surface step Co(CO)4(ads) → Co(CO)3(ads) + CO(ads) on Al/Co-terminated CoAl(110) with a preadsorbed CO coverage of 4.4 nm⁻², periodic surface cell of 0.91 square nanometres; harmonic transition-state theory on optB88-vdW//rev-vdW-DF2 (remark: the same calculation in rev-vdW-DF2 missed its lab check on clean surfaces' barriers; an adsorbed state may be short-lived; it may split as it lands; no saddle, as the path falls straight to the products; may be too fast, as any rise to the separated fragments isn't counted); log10 of the forward rate constant in s⁻¹ (200 °C) 11.5; log10 of the forward rate constant in s⁻¹ (300 °C) 11.8; log10 of the forward rate constant in s⁻¹ (400 °C) 12.0
surface step HCOOH* + Cl* → HCOO* + HCl* on an Mo(321) slab carrying 7.2 preadsorbed Cl atoms per nm², periodic surface cell of 1.11 square nanometres; harmonic transition-state theory on RPBE//rev-vdW-DF2 (remark: the layer rearranges into a higher form than its reference, and a lower one may exist; the barrier may be too high, as the path starts above the reactants' lowest state); log10 of the forward rate constant in s⁻¹ (200 °C, per site at unit coverages) -2.4; log10 of the forward rate constant in s⁻¹ (300 °C, per site at unit coverages) 0.4; log10 of the forward rate constant in s⁻¹ (400 °C, per site at unit coverages) 2.4
the reaction Ru(tmm)(CO)3* → Ru(CO)3* + tmm* on Ru(10-15) precovered with 8.9 O per nm², 1.69 nm² cell, tmm: trimethylenemethane; harmonic transition-state theory on rev-vdW-DF2 (remark: this method missed its lab check on clean surfaces' barriers; the layer rearranges into a higher form than its reference, and a lower one may exist; an adsorbed state may be short-lived; the layer has a lower arrangement that the search missed; the search may have missed a lower arrangement of the layer; may be too fast, as any rise to the separated fragments isn't counted); log10 of the forward rate constant in s⁻¹ (200 °C) 2.1; log10 of the forward rate constant in s⁻¹ (300 °C) 4.2; log10 of the forward rate constant in s⁻¹ (400 °C) 5.7
reaction H2O2* → 2 OH* on Ir(111) precovered with 1.9 hfac per nm², 1.61 nm² cell, hfac: hexafluoroacetylacetonate; harmonic transition-state theory on rev-vdW-DF2 (remark: this method missed its lab check on clean surfaces' barriers; an adsorbed state may be short-lived; the saddle has no imaginary mode on a rigid slab; the saddle is mainly another motion than the bond's breaking); log10 of the forward rate constant in s⁻¹ (200 °C) 12.3; log10 of the forward rate constant in s⁻¹ (300 °C) 12.3; log10 of the forward rate constant in s⁻¹ (400 °C) 12.3
the reaction CH3NC(CH2)NCH3* → CH3NCNCH3* + CH2* on Si-terminated CoSi2(111) precovered with 5.4 Cl per nm², 1.12 nm² cell; harmonic transition-state theory on optB88-vdW//rev-vdW-DF2 (remark: the same calculation in rev-vdW-DF2 missed its lab check on clean surfaces' barriers; the surface itself rearranges; the layer rearranges into a lower form than its reference; the layer has a lower arrangement that the search missed; counts from the reactant's rearranged layer; the barrier may be too low, as DFT didn't follow the whole path); log10 of the forward rate constant in s⁻¹ (200 °C) 3.5; log10 of the forward rate constant in s⁻¹ (300 °C) 5.3; log10 of the forward rate constant in s⁻¹ (400 °C) 6.6; log10 of the backward rate constant in s⁻¹ (300 °C, per site at unit coverages) 4.6
the reaction SiHCl* → SiH* + Cl* on Ni/Si-terminated NiSi(010) (axes b < a < c); harmonic transition-state theory on rev-vdW-DF2 (remark: this method missed its lab check on barriers; the saddle is mainly another motion than the bond's breaking); log10 of the forward rate constant in s⁻¹ (200 °C) 8.2; log10 of the forward rate constant in s⁻¹ (300 °C) 9.0; log10 of the forward rate constant in s⁻¹ (400 °C) 9.6; log10 of the backward rate constant in s⁻¹ (300 °C, per site at unit coverages) 7.2
reaction Hf(NH3)CpCl2* → HfCpCl2* + NH3* on Hf/N-terminated HfN(100); harmonic transition-state theory on RPBE//rev-vdW-DF2; log10 of the forward rate constant in s⁻¹ (200 °C) 12.4; log10 of the forward rate constant in s⁻¹ (300 °C) 12.5; log10 of the forward rate constant in s⁻¹ (400 °C) 12.7; log10 of the backward rate constant in s⁻¹ (300 °C, per site at unit coverages) 3.1
the reaction CCHCH2CHCCHCHCO* → CHCHCCHCH2CHC* + CO* on Pt(111); harmonic transition-state theory on optB88-vdW//rev-vdW-DF2 (remark: the same calculation in rev-vdW-DF2 missed its lab check on barriers); log10 of the forward rate constant in s⁻¹ (200 °C) 6.8; log10 of the forward rate constant in s⁻¹ (300 °C) 8.0; log10 of the forward rate constant in s⁻¹ (400 °C) 9.0; log10 of the backward rate constant in s⁻¹ (300 °C, per site at unit coverages) 2.2
the reaction TiF2* → TiF* + F* on Al-terminated γ-TiAl(110) precovered with 17.5 Al per nm², 1.37 nm² cell; harmonic transition-state theory on optB88-vdW//rev-vdW-DF2 (remark: the same calculation in rev-vdW-DF2 missed its lab check on clean surfaces' barriers); log10 of the forward rate constant in s⁻¹ (200 °C) 7.2; log10 of the forward rate constant in s⁻¹ (300 °C) 8.2; log10 of the forward rate constant in s⁻¹ (400 °C) 9.0; log10 of the backward rate constant in s⁻¹ (300 °C, per site at unit coverages) 8.8
reaction AlH(Cp)* → AlH* + (Cp)* on Al-terminated Ni2Al3(10-11); harmonic transition-state theory on rev-vdW-DF2 (remark: this method missed its lab check on barriers); log10 of the forward rate constant in s⁻¹ (200 °C) 9.5; log10 of the forward rate constant in s⁻¹ (300 °C) 10.1; log10 of the forward rate constant in s⁻¹ (400 °C) 10.5; log10 of the backward rate constant in s⁻¹ (300 °C, per site at unit coverages) 4.5
the reaction Al(C2H5)3* → Al(C2H5)2* + C2H5* on Al-terminated RuAl(100) precovered with 2.5 (EtCp) per nm², 1.61 nm² cell; harmonic transition-state theory on r²SCAN+rVV10//rev-vdW-DF2 (remark: the same calculation in rev-vdW-DF2 missed its lab check on clean surfaces' barriers; the barrier may be far too high, as the path may not begin at the reactant's lowest pose; the layer rearranges into a higher form than its reference, and a lower one may exist; the search may have missed a lower arrangement of the layer; no saddle, and the path may rise further; may be too fast, as any rise to the separated fragments isn't counted); log10 of the forward rate constant in s⁻¹ (200 °C) -3.3; log10 of the forward rate constant in s⁻¹ (300 °C) -0.8; log10 of the forward rate constant in s⁻¹ (400 °C) 1.0
reaction Rh(acac)(cod)* → Rh(acac)* + cod* on Rh(211) precovered with 5.6 Al per nm², 1.78 nm² cell, acac: acetylacetonate, cod: 1,5-cyclooctadiene; harmonic transition-state theory on r²SCAN+rVV10//rev-vdW-DF2 (remark: the same calculation in rev-vdW-DF2 missed its lab check on clean surfaces' barriers; it may split as it lands; the slab's lower magnetic state isn't used; may be too fast, as any rise to the separated fragments isn't counted); log10 of the forward rate constant in s⁻¹ (200 °C) 3.0; log10 of the forward rate constant in s⁻¹ (300 °C) 4.9; log10 of the forward rate constant in s⁻¹ (400 °C) 6.3
decomposition of surface-bound Al(CH3)3 to surface-bound Al(CH3)2 and CH3 on aluminum-terminated NiAl(100); harmonic transition-state theory on RPBE//rev-vdW-DF2 (remark: it probably has a faster way to split; an earlier saddle may be higher); log10 of the forward rate constant in s⁻¹ (200 °C) 13.0; log10 of the forward rate constant in s⁻¹ (300 °C) 12.9; log10 of the forward rate constant in s⁻¹ (400 °C) 12.9; log10 of the backward rate constant in s⁻¹ (300 °C, per site at unit coverages) 2.9; log10 of the reaction probability per collision from the gas (300 °C) -1.9
breakdown of CH3C(C)(CH3)NH2 already adsorbed on tungsten (110) into CH3C(C)CH3* and NH2*; harmonic transition-state theory on rev-vdW-DF2 (remark: this method missed its lab check on barriers); log10 of the forward rate constant in s⁻¹ (200 °C) 5.5; log10 of the forward rate constant in s⁻¹ (300 °C) 6.9; log10 of the forward rate constant in s⁻¹ (400 °C) 7.9; log10 of the backward rate constant in s⁻¹ (300 °C, per site at unit coverages) 0.3
hydrogen loss from adsorbed Ti(CH3)Cl3 (Ti(CH3)Cl3* → Ti(CH2)Cl3* + H*) on the Si/Ti-terminated C54-TiSi2(131) slab with bulk axes a < b < c; harmonic transition-state theory on rev-vdW-DF2 (remark: this method missed its lab check on barriers; a lower path, on which other bonds change too, may exist; it probably has a faster way to split); log10 of the forward rate constant in s⁻¹ (200 °C) 1.3; log10 of the forward rate constant in s⁻¹ (300 °C) 3.4; log10 of the forward rate constant in s⁻¹ (400 °C) 4.9; log10 of the backward rate constant in s⁻¹ (300 °C, per site at unit coverages) -0.1; log10 of the reaction probability per collision from the gas (300 °C) 0.0
surface reaction CC(O)CC(CF3)O* → CCCC(CF3)O* + O* over θ-CuAl2(101) (Al/Cu termination); harmonic transition-state theory on optB88-vdW//rev-vdW-DF2 (remark: the same calculation in rev-vdW-DF2 missed its lab check on barriers; the surface itself rearranges); log10 of the forward rate constant in s⁻¹ (200 °C) 3.6; log10 of the forward rate constant in s⁻¹ (300 °C) 5.3; log10 of the forward rate constant in s⁻¹ (400 °C) 6.6; log10 of the backward rate constant in s⁻¹ (300 °C, per site at unit coverages) -3.4
elementary step SiHCl3* → SiCl3* + H* on CoSi(100) (Co/Si termination, PF3 precoverage 4.3 nm⁻²), periodic surface cell of 1.17 square nanometres; harmonic transition-state theory on rev-vdW-DF2 (remark: this method missed its lab check on clean surfaces' barriers; an adsorbed state may be short-lived; may be too fast, as any rise to the separated fragments isn't counted); log10 of the forward rate constant in s⁻¹ (200 °C) 10.6; log10 of the forward rate constant in s⁻¹ (300 °C) 10.8; log10 of the forward rate constant in s⁻¹ (400 °C) 11.0
surface step WBr5* + H* → WBr4* + HBr* on the Si-terminated (112) surface of tetragonal WSi2 with 7.2 pre-adsorbed H per nm², periodic surface cell of 1.24 square nanometres; harmonic transition-state theory on r²SCAN+rVV10//rev-vdW-DF2 (remark: the same calculation in rev-vdW-DF2 missed its lab check on clean surfaces' barriers; the layer rearranges into a higher form than its reference, and a lower one may exist; the barrier may be too high, as the path starts above the reactants' lowest state; may be too fast, as any rise to the separated fragments isn't counted); log10 of the forward rate constant in s⁻¹ (200 °C, per site at unit coverages) -9.7; log10 of the forward rate constant in s⁻¹ (300 °C, per site at unit coverages) -5.7; log10 of the forward rate constant in s⁻¹ (400 °C, per site at unit coverages) -2.8
Si3H8(ads) → SiH3SiH2SiH2(ads) + H(ads) on Ni-terminated δ-Ni2Si(100) (axes b < a < c), Cl-precovered at 5.7 nm⁻², periodic surface cell of 1.05 square nanometres; harmonic transition-state theory on RPBE//rev-vdW-DF2 (remark: an adsorbed state may be short-lived; it may split as it lands); log10 of the forward rate constant in s⁻¹ (200 °C) 2.4; log10 of the forward rate constant in s⁻¹ (300 °C) 3.9; log10 of the forward rate constant in s⁻¹ (400 °C) 5.0